Calculated properties

A sheet of FeNiI₄ (P2₁/m) (1 layer) was studied in DFT-r2SCAN, where its ionization potential (IP) equals 5.5 eV.

The (101) surface of LaRu2P2 (I4/mmm) (3.8 Å film) was studied in DFT-PBEsol, where its surface formation energy equals 1.8 J/m².

The (110) surface of MoB4 (Immm) (10.2 Å film) was studied in rev-vdW-DF2, where its calculated energy gap equals 0.0 eV.

Mg₂GaAl₃O₈ (R3̄m) was studied in DFT-PBEsol, where its volume per atom equals 10 Å³/atom.

A calcium-on-lanthanum substitution in Sr₂LaRuO₆ (R3̄) (1 in 4) was studied in DFT-PBEsol (remark: not the ground state), where its unit cell dimension a equals 5.946 angstrom, its lattice parameter c equals 13.94 angstrom, its average of the 6 shortest interatomic distances from the doping site equals 2.281 angstrom and its relative change in volume per atom equals -1.946 %.

The neutral magnesium vacancy in spinel Mg₂SiO₄ (56-atom cell, from the pure elements) was studied in DFT-PBE, where its ΔEf equals 7.9 eV.

Within HSEsol, W₂MoSi₆ (C222) is found to have a calculated Eg^dir of 1.021 eV.

Within DFT-PBE, ordered Mo₀.₇₅W₀.₂₅O₃ (Im3̄m) is found to have an E_form of -1.9 eV per atom.